Simulation summary

Ag₂MgSnS₄ (I-4) by r²SCAN → temperature coefficient of the conduction band edge at room temperature (fixed lattice) -0.21 meV/K, zero-point shift ΔE_CBM excluding lattice expansion -45 meV, phonon-induced CBM shift at room temperature in a fixed cell -86 meV
CdGaSbTe (R3m) by r²SCAN → temperature coefficient of the conduction band edge at room temperature (fixed lattice) -0.05 meV/K, zero-point shift ΔE_CBM excluding lattice expansion -6 meV, phonon-induced CBM shift at room temperature in a fixed cell -17 meV
CaCu2S2 (P-3m1) by r²SCAN → temperature coefficient of the conduction band edge at room temperature (fixed lattice) -0.01 meV/K, zero-point shift ΔE_CBM excluding lattice expansion -31 meV, phonon-induced CBM shift at room temperature in a fixed cell -23 meV
BeSiP₂ (I-42d) by r²SCAN → slope of the VB edge energy vs. temperature at room temperature in a fixed cell 0.14 meV/K, zero-point renormalization of the valence band maximum at fixed lattice parameters 48 meV, electron–phonon renormalisation of the valence band maximum at room temperature with fixed lattice parameters 72 meV
9R perovskite barium metasilicate by r²SCAN → slope of the VB edge energy vs. temperature at room temperature in a fixed cell 0.28 meV/K, zero-point renormalization of the valence band maximum at fixed lattice parameters 328 meV, electron–phonon renormalisation of the valence band maximum at room temperature with fixed lattice parameters 363 meV
Hf₃ZrO₈ (P1) by r²SCAN → slope of the VB edge energy vs. temperature at room temperature in a fixed cell 0.38 meV/K, zero-point renormalization of the valence band maximum at fixed lattice parameters 258 meV, electron–phonon renormalisation of the valence band maximum at room temperature with fixed lattice parameters 317 meV
ilmenite-type zinc metagermanate (R-3) by r²SCAN → slope of the VB edge energy vs. temperature at room temperature in a fixed cell 0.35 meV/K, zero-point renormalization of the valence band maximum at fixed lattice parameters 311 meV, electron–phonon renormalisation of the valence band maximum at room temperature with fixed lattice parameters 365 meV
Hg3BeS4 (I-42m) by r²SCAN → slope of the VB edge energy vs. temperature at room temperature in a fixed cell 0.06 meV/K, zero-point renormalization of the valence band maximum at fixed lattice parameters 44 meV, electron–phonon renormalisation of the valence band maximum at room temperature with fixed lattice parameters 46 meV